Calculated properties

compound & case & method & remark & ratio of the out-of-plane polarization in the middle of the film to that of the bulk [%] \\
\hline
short-circuited metal-insulator-metal stack (metal: Au(001), insulator: wurtzite Al0.67Sc0.33N(0001)) & monodomain ferroelectric 8 cation layers thick, fcc Au strained to be commensurate with it, less abundant cation ordered into zigzag chains, sharp interfaces & r2SCAN+rVV10 & not checked against measurements & 95 \\
a shorted capacitor of polar (Pca21) HfO2 (111) between Ru(0001) electrodes & 6 cation planes thick, hcp Ru strained to fit the film, abrupt single-domain model, polarization counted from cubic fluorite, with 1/2 F added for each outermost cation at its top interface, polarized away from the top interface & r2SCAN+rVV10 & not checked against measurements & 92 \\
ferroelectric Pca2_1 Hf0.5Zr0.5O2(111) film sandwiched between Ru(0001) electrodes under short-circuit conditions & 6 cation planes thick, ordered alloy, hcp Ru strained to fit the film, abrupt single-domain model, polarization counted from cubic fluorite, with Mo in place of all the outermost cations and 1 O added for each outermost cation at its top interface, polarized toward the top interface & r2SCAN+rVV10 & not checked against measurements; the film became distorted at an interface & 132 \\
orthorhombic (Pca2_1) Hf0.5Zr0.5O2(001) ferroelectric capacitor with Ti-terminated TiN(111) electrodes at zero bias & 8 cation planes thick, ordered alloy, rock-salt TiN strained to fit the film, abrupt single-domain model, polarization counted from cubic fluorite, with Nb in place of all the outermost cations and 1/2 O added for each outermost cation at its top interface, polarized toward the top interface & r2SCAN+rVV10 & not checked against measurements & 105 \\